First-principles data

Within r²SCAN on HSE06 geometries, a Ti substitutional on Si complexed with C on the Si site in 4H-SiC in P63mc (4H polytype, charge -1, spin 1/2, on the quasi-cubic site of Si and the quasi-cubic site of Si, about C1 symmetry, nucleus: Si with 4 C at 1.84 to 1.90 Å, 3.17 Å from the atom with the most spin) is found to have a net spin on the atom (in its Voronoi cell) of 0.009 electrons.